Q: What does derived from the RPA on the spins' coupling (on r2SCAN+U's orbitals) give for lithium chromate(V) [P2<sub>1</sub>2<sub>1</sub>2<sub>1</sub>] (remark: too small to rank the orders)?
A: The RPA stabilisation of the most favourable antiparallel state with respect to the ferromagnet is 2 meV per magnetic atom.

Task: estimate the derived from the RPA on the spins' coupling (on r2SCAN+U's orbitals) result for UMoO5 [Pcca].
Answer: RPA stabilisation of the most favourable antiparallel state with respect to the ferromagnet 3 meV per magnetic atom

Task: estimate the derived from the RPA on the spins' coupling (on r2SCAN+U's orbitals) result for CrRbF<sub>6</sub> [R-3] (remark: too small to rank the orders).
Answer: RPA stabilisation of the most favourable antiparallel state with respect to the ferromagnet 0.0 meV per magnetic atom

Task: estimate the derived from the RPA on the spins' coupling (on r2SCAN+U's orbitals) result for sodium hexabromorhenate [P2<sub>1</sub>/c].
Answer: RPA stabilisation of the most favourable antiparallel state with respect to the ferromagnet 7 meV per magnetic atom

Task: estimate the derived from the RPA on the spins' coupling (on r2SCAN+U's orbitals) result for CoSeO4·5H2O [P-1] (remark: too small to rank the orders).
Answer: RPA stabilisation of the most favourable antiparallel state with respect to the ferromagnet 0.1 meV per magnetic atom

Q: What does derived from the RPA on the spins' coupling (on r2SCAN+U's orbitals) give for MnCa<sub>2</sub>F<sub>6</sub> [P4<sub>2</sub>/mnm] (remark: too small to rank the orders)?
A: The RPA stabilisation of the most favourable antiparallel state with respect to the ferromagnet is 0.0 meV per magnetic atom.

Task: estimate the derived from the RPA on the spins' coupling (on r2SCAN+U's orbitals) result for VLi<sub>2</sub>OF<sub>4</sub> [Cmcm] (remark: too small to rank the orders).
Answer: RPA stabilisation of the most favourable antiparallel state with respect to the ferromagnet 0.0 meV per magnetic atom

Q: What does derived from the RPA on the spins' coupling (on r2SCAN+U's orbitals) give for CoSb<sub>2</sub>O<sub>3</sub>Br<sub>2</sub> [P-1] (remark: too small to rank the orders)?
A: The RPA stabilisation of the most favourable antiparallel state with respect to the ferromagnet is 3 meV per magnetic atom.

Q: What does derived from the RPA on the spins' coupling (on r2SCAN+U's orbitals) give for V3O5 [P2/c] (remark: too small to rank the orders)?
A: The RPA stabilisation of the most favourable antiparallel state with respect to the ferromagnet is -1 meV per magnetic atom.

Task: estimate the derived from the RPA on the spins' coupling (on r2SCAN+U's orbitals) result for VBaOF<sub>4</sub> [Fdd2] (remark: too small to rank the orders).
Answer: RPA stabilisation of the most favourable antiparallel state with respect to the ferromagnet 0.0 meV per magnetic atom

Q: What does derived from the RPA on the spins' coupling (on r2SCAN+U's orbitals) give for IrCaF<sub>6</sub> [R-3] (remark: too small to rank the orders)?
A: The RPA stabilisation of the most favourable antiparallel state with respect to the ferromagnet is 0.0 meV per magnetic atom.

Task: estimate the derived from the RPA on the spins' coupling (on r2SCAN+U's orbitals) result for Mn<sub>3</sub>Si<sub>2</sub>Se<sub>6</sub> [P-31c].
Answer: RPA stabilisation of the most favourable antiparallel state with respect to the ferromagnet 26 meV per magnetic atom

Task: estimate the derived from the RPA on the spins' coupling (on r2SCAN+U's orbitals) result for Rb2MnF5 [P4/mmm].
Answer: RPA stabilisation of the most favourable antiparallel state with respect to the ferromagnet 31 meV per magnetic atom

Q: What does derived from the RPA on the spins' coupling (on r2SCAN+U's orbitals) give for BaCaFe4O7 [Cc]?
A: The RPA stabilisation of the most favourable antiparallel state with respect to the ferromagnet is 133 meV per magnetic atom.

Task: estimate the derived from the RPA on the spins' coupling (on r2SCAN+U's orbitals) result for VSnO<sub>4</sub> [Cmmm] (remark: too small to rank the orders).
Answer: RPA stabilisation of the most favourable antiparallel state with respect to the ferromagnet -1 meV per magnetic atom

Q: What does derived from the RPA on the spins' coupling (on r2SCAN+U's orbitals) give for manganese(III) metaphosphate [Cc] (remark: too small to rank the orders)?
A: The RPA stabilisation of the most favourable antiparallel state with respect to the ferromagnet is 0.6 meV per magnetic atom.

Task: estimate the derived from the RPA on the spins' coupling (on r2SCAN+U's orbitals) result for Na2MnO3 [C2/m].
Answer: RPA stabilisation of the most favourable antiparallel state with respect to the ferromagnet 29 meV per magnetic atom

Q: What does derived from the RPA on the spins' coupling (on r2SCAN+U's orbitals) give for SrBiFeTiO6 [R3]?
A: The RPA stabilisation of the most favourable antiparallel state with respect to the ferromagnet is 10 meV per magnetic atom.

Q: What does derived from the RPA on the spins' coupling (on r2SCAN+U's orbitals) give for CrReOF<sub>5</sub>·4H<sub>2</sub>O [P2<sub>1</sub>] (remark: too small to rank the orders)?
A: The RPA stabilisation of the most favourable antiparallel state with respect to the ferromagnet is 0.2 meV per magnetic atom.

Q: What does derived from the RPA on the spins' coupling (on r2SCAN+U's orbitals) give for Ni(NH3)2C2O4 [C2/c]?
A: The RPA stabilisation of the most favourable antiparallel state with respect to the ferromagnet is 7.1 meV per magnetic atom.

Q: What does derived from the RPA on the spins' coupling (on r2SCAN+U's orbitals) give for MgCuP<sub>2</sub>O<sub>7</sub> [P-1]?
A: The RPA stabilisation of the most favourable antiparallel state with respect to the ferromagnet is 4.4 meV per magnetic atom.

Task: estimate the derived from the RPA on the spins' coupling (on r2SCAN+U's orbitals) result for ilmenite-type manganese titanate.
Answer: RPA stabilisation of the most favourable antiparallel state with respect to the ferromagnet 29 meV per magnetic atom

Q: What does derived from the RPA on the spins' coupling (on r2SCAN+U's orbitals) give for MoYO<sub>3</sub> [Pnma]?
A: The RPA stabilisation of the most favourable antiparallel state with respect to the ferromagnet is 95 meV per magnetic atom.

Task: estimate the derived from the RPA on the spins' coupling (on r2SCAN+U's orbitals) result for Fe<sub>5</sub>P<sub>4</sub>O<sub>16</sub> [P-1] (remark: too small to rank the orders).
Answer: RPA stabilisation of the most favourable antiparallel state with respect to the ferromagnet 5 meV per magnetic atom

Task: estimate the derived from the RPA on the spins' coupling (on r2SCAN+U's orbitals) result for VCrLiO<sub>4</sub> [Imma].
Answer: RPA stabilisation of the most favourable antiparallel state with respect to the ferromagnet 16 meV per magnetic atom

Task: estimate the derived from the RPA on the spins' coupling (on r2SCAN+U's orbitals) result for grattarolaite (Fe<sub>3</sub>O<sub>7</sub>P) [R3m].
Answer: RPA stabilisation of the most favourable antiparallel state with respect to the ferromagnet 166 meV per magnetic atom

Task: estimate the derived from the RPA on the spins' coupling (on r2SCAN+U's orbitals) result for Sc<sub>2</sub>Co<sub>2</sub>O<sub>3</sub>Se<sub>2</sub> [Immm].
Answer: RPA stabilisation of the most favourable antiparallel state with respect to the ferromagnet 50 meV per magnetic atom

Task: estimate the derived from the RPA on the spins' coupling (on r2SCAN+U's orbitals) result for Fe<sub>2</sub>Li<sub>2</sub>Si<sub>3</sub>O<sub>10</sub> [P1].
Answer: RPA stabilisation of the most favourable antiparallel state with respect to the ferromagnet 13 meV per magnetic atom

Task: estimate the derived from the RPA on the spins' coupling (on r2SCAN+U's orbitals) result for Ca3MgMnO6 [R-3c].
Answer: RPA stabilisation of the most favourable antiparallel state with respect to the ferromagnet 6.4 meV per magnetic atom

Q: What does derived from the RPA on the spins' coupling (on r2SCAN+U's orbitals) give for Li2CrO3 [C2/c] (remark: too small to rank the orders)?
A: The RPA stabilisation of the most favourable antiparallel state with respect to the ferromagnet is 2 meV per magnetic atom.

Q: What does derived from the RPA on the spins' coupling (on r2SCAN+U's orbitals) give for Rh<sub>3</sub>Fe<sub>2</sub>LiO<sub>8</sub> [R3m]?
A: The RPA stabilisation of the most favourable antiparallel state with respect to the ferromagnet is 78 meV per magnetic atom.

Q: What does derived from the RPA on the spins' coupling (on r2SCAN+U's orbitals) give for CrFeMgO<sub>4</sub> [Imma]?
A: The RPA stabilisation of the most favourable antiparallel state with respect to the ferromagnet is 34 meV per magnetic atom.